DFT results

We ran r²SCAN+rVV10 on the etch step (*O)2ZrF2 + H2O(g) → (*O)ZrF2(OH)···*OH (H2O adding across the Zr-O back bond; once the site has reacted with 1 HF; Zr in place of the reacting Si atom; the site also has a dative bond to *OH) on α-cristobalite SiO2(101) with 4.9 single silanols per nm² (1.63 nm² cell) (remark: charges from the smooth valence density) and found that its atoms-in-molecules charge on the reacting zirconium atom in the transition structure is 2.77 e and its atoms-in-molecules charge on the reacting hydrogen atom in the transition structure is 0.66 e.
We ran r²SCAN+rVV10 on the ligand transfer F* + AlCl(CH3)2 → CH3* + AlFCl(CH3), which hands CH3 to a top Zr atom (originally bonded to 6 F) on β-ZrF4 (100) surface (1.54 nm² surface cell) and found that its qTS(Zr) of the reacting atom (Bader) is 2.77 e, its qTS(F) of the reacting atom (Bader) is -0.86 e, its qTS(Al) of the reacting atom (Bader) is 2.45 e and its qTS(C) of the reacting atom (Bader) is -0.55 e.